First-principles data

Within r2SCAN+rVV10, cubic Pd₂AuBi (Fm3̄m, no. 225) is found to have a D_calc of 14.28 g/cm^3, a signed distance to the hull of all other phases (positive above) of 18 meV atom⁻¹, a cohesive energy of the solid of 3.98 eV/atom and a N(EF) of 0.33 per eV per atom.
a tetragonal Pd₆CuGa₂(2 0 1) slab (P4₂/mnm, no. 136) was studied in DFT-r2SCAN, where its surface energy equals 1.54 J m-2.